DFT results

When Ru self-diffusion along the coincidence interface of Ru(0001) with two sheets of graphene (coincidence lattice of 13:16 surface meshes, azimuthal rotation 13.9°, graphene strained by -1% and -1%) is calculated with rev-vdW-DF2 (remark: the same calculation in r2SCAN missed its lab check; an idealized interface), the formation energy E_f of the Ru self-interstitial defect is 3.67 eV.
We ran r2SCAN+rVV10 on polar orthorhombic (Pca21) Hf0.5Zr0.5O2 with Ga on 6.25% of the cation sites and compensating vacancies on 1.56% of the O sites ((111) film at 0% biaxial strain, one quasi-random Hf15Zr15Ga2O63 cell, lowest unconstrained path found for polarization reversal in 32 formula units) (remark: not checked against measurements) and found that its ferroelectric switching energy barrier is 29.7 meV per formula unit.
We ran ωB97M-V//ωB97X-D3(BJ) on the reaction MoBr2(CO)4(g) + e⁻ → MoBr2(CO)3⁻(g) + CO⁺(g) + e⁻ (remark: not checked against measurements; far from the other functionals) and found that its thermochemical threshold Eth(0 K) is 12.17 eV.
We ran r2SCAN+rVV10//rev-vdW-DF2 on the reaction TiI* → Ti* + I* on Si/Ti-terminated C54-TiSi2(131) (axes a < b < c) (remark: the same calculation in rev-vdW-DF2 missed its lab check; the top lies below the separated reactants or products) and found that its reaction barrier measured from the adsorbed reactant is 0.76 eV.
When zirconium substituting for yttrium in cubic Y2O3 (lowest-energy configuration for each charge state) is calculated with r²SCAN (remark: not checked against measurements), the defect relaxation volume for q = 0 is -4.8 Å³.
When monoclinic P21/c ZrO2 doped with 25% Ge on the cation sites (fully relaxed, single Zr24Ge8O64 SQS) is calculated with GGA-PBEsol (remark: not checked against measurements; the monoclinic phase is strongly distorted), the average high-frequency dielectric constant ε∞ is 5.20.
We ran r2SCAN with a full core hole on an O atom (neighbours Zn at 1.94 Å (which has 4 O), Zn at 1.95 Å (5 O), Zn at 1.97 Å (4 O), In at 2.08 Å (6 O)) in a-InGaZnO (In:Ga:Zn = 1:3:6) (pristine structure from quench run 2, 1 eV line broadening, absolute energy scale set by the measured peak of ZnO) (remark: not checked against measurements; a learned potential made the glass) and found that its O K-edge XAS peak cross-section (1st of 2 peaks) is 1.03 Mb and its maximum cross-section σ_max of O K-edge absorption peak 2 of 2 is 1.03 Mb.
We ran r²SCAN on a Zn atom (bonded to 4 O at 1.92 to 2.03 Å) in amorphous In-Ga-Zn oxide (In:Ga:Zn = 3:1:1) (defect-free, quenched sample 3) (remark: such values missed their lab check; a learned potential made the glass; the sign means little, as η is near 1) and found that its ⁶⁷Zn NQCC (C_Q) is -11.7 MHz and its EFG asymmetry parameter η is 0.96.
When interstitial hydrogen in amorphous indium zinc oxide (In:Zn = 1:1) (model 6 (162 atoms/cell), Fermi level at EC, reservoir ½H2) is calculated with r²SCAN (remark: a learned potential made the glass; not checked against measurements), the defect formation energy at the lowest-energy site, q = +1 is -1.41 eV and the ΔEf(q = -1) at the lowest-energy site, with q = -1 limited to the hydride is 0.64 eV.
When a vacant N site near the interface of Si3N4 on both polar faces of GaN (3.4 Å from the Ga-face GaN (0001) interface (interface 1) into the amorphous Si3N4, bonded to 3 Si) is calculated with r²SCAN (remark: one site in one model; the same calculation in HSE06 missed its lab check), the thermodynamic charge transition level ε(+1/0) referenced to the GaN valence band maximum is 2.10 eV.
We ran PBEsol on r2SCAN geometries on the extrinsic SF on (111) in Ir in #225 (remark: not checked against measurements) and found that its fault energy per unit area is 364 mJ/m².
We ran optB88-vdW//r2SCAN+rVV10 on the reaction HfCl4 → HfCl3* + Cl* (opening one of the surface's Si-O bonds) on (101) face of α-cristobalite (SiO2) bearing 4.9 chlorine atoms per square nanometer (supercell area of 1.63 nm²) (remark: r2SCAN+rVV10 missed its lab check on barriers) and found that its energy barrier with respect to the adsorbed state is 2.44 eV and its ΔETS (vs. separated reactants) is 1.96 eV.
When the initial uptake of (1-ethyl-1,4-cyclohexadiene)(ethylbenzene)ruthenium after the inhibitor (dimethylamino)trimethylsilane (100 Pa; a full layer wherever it stays) on bare Ru(0001) versus methylated amorphous SiO2 (a model of SiOCH), with 2.8 Si-CH3 and 1.4 OH per nm² (precursor at 10 Pa) is calculated with transition-state theory on r2SCAN+rVV10 (no better than guessing on published processes) (remark: this method missed its lab check on sticking probabilities; first steps on ideal surfaces, not a film's selectivity; one patch of a glass that a learned potential made; the limits are for a further step that takes 1 s or no time; the slab may have a lower form; this approach missed its lab check on selectivity; uptake on Ru(0001) is rough; uptake on SiOCH may be too low), the lower limit of log10 of the uptake-rate ratio Ru(0001)/SiOCH at 350 °C is -2.2 and the upper bound on log10 of the uptake-rate ratio, Ru(0001) to SiOCH, at 350 °C is -0.1.
We ran r²SCAN on an O atom (bonded to 3 In and 1 Zn; 2.57 Å from the defect) at interstitial H (charge +1; as a hydroxyl; nearest metals In at 2.6 Å, In at 2.6 Å, In at 2.7 Å, Ga at 2.8 Å and Ga at 2.9 Å) in a-InGaZnO (In:Ga:Zn = 3:1:2) (remark: not checked against measurements; a learned potential made the glass; without the cell's charged background, about 0.2 eV higher per unit of positive charge; with the core hole its sign may differ) and found that its O 1s binding energy shift in the initial-state approximation, relative to the O mean in the pristine film is 0.38 eV and its initial-state O 1s core-level shift (CLS) from the same atom's binding energy in the pristine structure is 0.19 eV.
When slip along [001] on the (100) plane of V in #229 is calculated with r²SCAN (remark: not checked against measurements), the unstable stacking fault energy γ_usf with relaxation only normal to the slip plane is 2177 mJ/m², the fraction of the full slip at which the generalized stacking fault energy peaks, relaxed only along the normal is 0.5 and the maximum restoring stress, relaxation along the plane normal only is 24.79 GPa.
We ran r2SCAN + T-matrix and Boltzmann transport on a manganese substitutional in diamond (C) (charge -1, defect conc. 1E20 cm-3, w/o free-carrier scattering) (remark: this method missed its lab check on dopants that give free carriers) and found that its mean phonon-defect scattering rate at 4 THz (force-constant perturbation only) is 0.19 ns⁻¹, its mean phonon-defect scattering rate at 6 THz (force-constant perturbation only) is 0.97 ns⁻¹, its mean phonon-defect scattering rate at 8 THz (force-constant perturbation only) is 3.2 ns⁻¹, its mean phonon-defect scattering rate at 12 THz (force-constant perturbation only) is 23 ns⁻¹, its mean phonon-defect scattering rate at 16 THz (force-constant perturbation only) is 200 ns⁻¹ and its mean phonon-defect scattering rate at 24 THz (force-constant perturbation only) is 95 ns⁻¹.